First-principles data

Pt3NiAl6 [P3m1], Au substituting for Pt (site 2 of 3), 1 in 9
functional: DFT (PBE)
density of states within about 0.4 eV of the Fermi level: 0.209 states/eV per atom

ZnMg3TeSe3 [#74]
functional: DFT (PBEsol)
energy of formation: -0.91 eV per atom

TaTiSi4 [#11], point defect V_{Si}^× (site 4 of 4), 24-atom cell, from the pure elements
functional: DFT (r2SCAN)
defect formation energy: 0.29 eV

RbTlO [P4/nmm], P substituting for O, 1 in 8
functional: PBE+D4
theoretical widest gap near the Fermi level: 0.306 eV
theoretical gap between filled and empty levels: 0.000 eV